{"compound": "MoGaAs", "space_group": "I4mm", "system": "Pb substituting for Mo, 11.1% Pb", "method": "DFT-PBEsol", "a-axis length [Å]": 3.340, "lattice constant c [Å]": 8.481, "⟨d⟩ from the doped site to its 14 NNs [Å]": 3.025, "relative change in volume per atom [%]": 5.319}
{"compound": "trigonal ordered InP0.5As0.5", "space_group": "P3m1, trigonal", "system": "(11-20)-oriented surface, 8.4 Å thick film", "method": "BLYP", "electron affinity [eV]": 3.73}
{"compound": "tetragonal TaRb3O8", "space_group": "I-42m, tetragonal", "system": "neutral Rb vacancy (12-fold site), 24-atom supercell", "method": "DFT-PBE", "M_tot per cell [Bohr magnetons]": 1, "largest on-site spin moment [Bohr magnetons]": 0.076}
{"compound": "2H-SiC", "space_group": "P6_3mc, hexagonal", "system": "(11-20)-oriented surface, 9.2 Å layer with hydrogen surface passivation", "method": "PBE+D3", "remark": "doubtful: it includes the strain energy of another functional's geometry", "surface energy γ relative to the bulk crystal and gas-phase H2 [J/m2]": 0.126}
{"compound": "Li2CaSi", "space_group": "P4/mmm", "system": "(110) surface, 7.5 Å film", "method": "DFT-PBEsol", "remark": "doubtful: it includes the strain energy of another functional's geometry", "surface energy per unit area [J/m2]": 0.44}
{"compound": "Pb3S2Se", "space_group": "P-3m1", "system": "(11-20) surface, 8.6 Å film", "method": "DFT-HSE06", "calculated E_g [eV]": 1.96}
{"compound": "Pd", "space_group": "Fm-3m", "system": "(111) surface, 15.9 Å film", "method": "DFT-r2SCAN", "surface energy per unit area [J/m2]": 1.48, "experimental value": "Pd (fcc, Fm-3m): mean surface energy 2.1 J/m²"}
{"compound": "orthorhombic ordered Sn0.25Si0.25Ge0.5", "space_group": "Pmm2, orthorhombic", "system": "neutral H interstitial, 32-atom supercell, referenced to the pure elements", "method": "PET-OMAD-S (machine-learned potential)", "defect formation enthalpy ΔH_f [eV]": 0.94}
{"compound": "AlGaH6", "space_group": "Imma", "system": "neutral H vacancy (next to 2 Ga), 32-atom cell, from the pure elements", "method": "PET-MAD-S 1.6+D3(BJ) (machine-learned potential)", "defect formation enthalpy ΔH_f [eV]": 0.17}
{"compound": "orthorhombic PdTiSi2", "space_group": "Pmn2_1, orthorhombic", "system": "(100)-oriented surface, 3.9 Å thick film", "method": "DFT-PBEsol", "electron work function [eV]": 4.61}
{"compound": "orthorhombic NbTiSi4", "space_group": "F222, orthorhombic", "system": "(110)-oriented surface, 8.4 Å thick film", "method": "rev-vdW-DF2", "electron work function [eV]": 4.48}
{"compound": "ZrNbP", "space_group": "Pnma", "system": "(001) surface, 16.5 Å film", "method": "DFT-PBEsol", "electron work function [eV]": 4.01}
{"compound": "ordered TiSi0.5Ge0.5", "system": "(100) surface slab, about 7 Å thick, orientation given in the ordered crystal's axes, with niobium in place of the outermost titanium", "method": "DFT-PBEsol", "D(E) averaged from about 0.2 eV below to about 0.2 eV above E_F [states/eV per atom]": 0.720}
{"compound": "PtInAl", "space_group": "F-43m", "system": "(110) surface, 8.8 Å film", "method": "DFT-PBE", "electron work function [eV]": 4.28}
{"compound": "Zr3Ge3N8", "space_group": "R3", "system": "Sc substituting for Zr, 1 in 6", "method": "DFT-PBE", "M_tot per cell [Bohr magnetons]": 1, "largest on-site spin moment [Bohr magnetons]": 0.405}
{"compound": "zinc-blende BeSe", "space_group": "F-43m", "system": "S substituting for Se, 1 in 27", "method": "DFT-PBEsol", "substitutional energy [eV]": -0.50}
{"compound": "rhombohedral ordered Cd0.5Hg0.5S0.5Te0.5", "space_group": "R3m, rhombohedral", "system": "(11-20)-oriented surface, 4.5 Å thick film", "method": "DFT-r2SCAN", "surface energy per unit area [J/m2]": 0.16}
{"compound": "CeSn3", "space_group": "Pm-3m", "system": "(111) surface, 8.2 Å film", "method": "MACE-MPA-0 (machine-learned potential)", "surface energy per unit area [J/m2]": 0.67}
{"compound": "monoclinic ordered HfS1.5Se0.5", "space_group": "Cm, monoclinic", "system": "free-standing 2D crystal, layer count 1", "method": "MACE-MPA-0+D3(BJ) (machine-learned potential)", "cleavage energy E_cl [J/m2]": 0.42}
{"compound": "hexagonal CuCo", "space_group": "P-6m2, hexagonal", "system": "(11-20)-oriented surface, 3.7 Å thick film", "method": "PW91", "remark": "doubtful", "spin polarisation of the electronic states near the Fermi level [%]": -63.14}
{"compound": "TiZnRh2", "space_group": "P4/mmm", "method": "DFT-PBEsol", "calculated E_g [eV]": 0.00}
{"compound": "ScInN2", "system": "(110) film, about 9 Å thick ({100} on the underlying cubic axes)", "method": "vdW-DF2", "ionization potential (IP) [eV]": 3.97}
{"compound": "InSbSe3", "system": "neutral In vacancy in a sheet, 35-atom supercell", "method": "DFT-r2SCAN", "distance between the outermost atomic planes [Å]": 6.785, "mean radial shift ⟨Δr⟩ of the defect's first neighbours (negative if inward) [Å]": -0.104, "maximum host-atom displacement [Å]": 0.479}
{"compound": "tetragonal ordered Ge0.5Si2.5N4", "space_group": "I-4, tetragonal", "system": "neutral Si vacancy (site 2 of 2), 28-atom supercell", "method": "DFT (LDA)", "M_tot per cell [Bohr magnetons]": 4, "largest on-site spin moment [Bohr magnetons]": 0.237}